Calculated properties

When SnIn5AgCu [P4mm] (under an applied pressure of 1 GPa) is calculated with DFT (LDA) (remark: doubtful), the DOS near E_F (about ±0.2 eV) is 0.354 states/eV per atom.
We ran r²SCAN+rVV10 on Co4SiGe3 [Cm] and found that its DOS near E_F (about ±0.2 eV) is 0.463 states/eV per atom.
We ran DFT-PBEsol on LaB6 [Pm-3m] ((001) in-plane biaxial strain of +1.5%) and found that its DOS near E_F (about ±0.2 eV) is 0.132 states/eV per atom, its strain energy per atom is 6.854 meV atom⁻¹ and its ⟨σ_∥⟩ (tension positive) is 7.176 GPa.
We ran optB88-vdW on Mo3Hf2N5 [R-3m] and found that its DOS near E_F (about ±0.2 eV) is 0.556 states/eV per atom.
We ran DFT-PBE on VZrPb2S6 [P-3m1] and found that its DOS near E_F (about ±0.2 eV) is 0.315 states/eV per atom, its DOS spin polarization near E_F is 46.21 % and its max. atomic spin moment m_s is 0.631 μ_B.
When rock-salt AlSb [Fm-3m] is calculated with DFT-PBEsol, the DOS near E_F (about ±0.2 eV) is 0.567 states/eV per atom and the average Fermi velocity is 8.938 10⁵ m/s.
We ran rev-vdW-DF2 on Al6TaTi [Cmmm] (+3% biaxial (010) strain at constant perpendicular cell length) and found that its DOS near E_F (about ±0.2 eV) is 0.342 states/eV per atom.
We ran DFT-PBE on Ru2Mo2CP3 [P3m1] ((0001) in-plane biaxial strain of +2.25%) and found that its DOS near E_F (about ±0.2 eV) is 0.629 states/eV per atom, its strain energy per atom is 13.49 meV atom⁻¹ and its ⟨σ_∥⟩ (tension positive) is 7.162 GPa.
When Co2Si [P6_3/mmc] is calculated with DFT (LDA), the DOS near E_F (about ±0.2 eV) is 0.916 states/eV per atom.
When NbTaZrN3 [Imm2] is calculated with DFT-PBE, the DOS near E_F (about ±0.2 eV) is 0.381 states/eV per atom.
When Be2Ir4GaAl [R-3m] (-1.6% biaxial strain in the (0001) plane) is calculated with LAK, the DOS near E_F (about ±0.2 eV) is 0.215 states/eV per atom.
We ran DFT-PBEsol on D023 Al3Hf [I4/mmm] and found that its DOS near E_F (about ±0.2 eV) is 0.298 states/eV per atom.
We ran DFT-PBE on AlTc2 [I4/mmm] (-2.25% [001] uniaxial strain) and found that its DOS near E_F (about ±0.2 eV) is 0.547 states/eV per atom and its average Fermi velocity is 4.401 10⁵ m/s.
We ran DFT-PBEsol on infinite-layer CuCaO2 and found that its DOS near E_F (about ±0.2 eV) is 0.175 states/eV per atom, its average Fermi velocity is 6.715 10⁵ m/s, its arithmetic mean of the Voigt and Reuss shear moduli is 70.26 GPa, its Hill Young's modulus E_H is 179.5 GPa, its elastic constant C11 is 322.4 GPa and its elastic constant C12 is 166.2 GPa.
When Al3NiRu [I4mm] (under an applied pressure of 7.5 GPa) is calculated with WC, the DOS near E_F (about ±0.2 eV) is 0.313 states/eV per atom.
When SbBAs2 [P-3m1] is calculated with DFT (LDA), the DOS near E_F (about ±0.2 eV) is 0.324 states/eV per atom.